crystal & functional & remark & E$_{seg}$ relative to the same defect in bulk TaN (negative = bound) [eV] \\
\hline
diffusion of the pair of substitutional Al and a vacancy on Ta sites along the (11-22) twin boundary in WC-type TaN & RPBE & not checked against measurements; not relaxed in its magnetic state & -2.70 \\